First-principles data

tungsten trioxide (P-42_1m, no. 113), substitutional F impurity at the O site (next to 1 W), 1 in 24
functional: r2SCAN+rVV10
remark: doubtful: it includes the strain energy of another functional's geometry
substitution energy E_sub: -0.79 eV

Al4Cu2Ni (R3m, no. 160), (11-20) surface plane, 6.9 Å film
functional: GGA-PBE
mean distance to the closest neighbouring atom: 2.528 Å
extent of the slab's atomic coordinates along the surface normal: 5.721 Å
minimum nearest-neighbour distance: 2.328 Å

Sb4SeTe5 (Cm), (010) surface, 6.3 Å film
functional: PBE+D3(BJ)
workfunction: 4.26 eV

BiSbSeTe2 (R3m, no. 160), two-dimensional (2D) nanosheet, 1 layer
functional: rev-vdW-DF2
E_form: -0.18 eV atom⁻¹

MoNbS4 (Pmma, no. 51), neutral F interstitial, 24-atom cell
functional: PBE+D3(BJ)
maximum host-atom displacement: 0.139 Å

GeSb2Te4 (R3m), sheet, 2 layers
functional: r²SCAN
remark: doubtful
conduction band minimum below the vacuum level: 4.12 eV

Ga2BSbAs2 (P3m1, no. 156), (11-20) surface plane, 9.7 Å film
functional: r²SCAN
specific surface energy: 0.74 J/m2

half-Heusler FeTaSb, (110) surface plane, 10.5 Å film
functional: GGA-PBEsol
remark: doubtful: it includes the strain energy of another functional's geometry
specific surface energy: 2.35 J/m2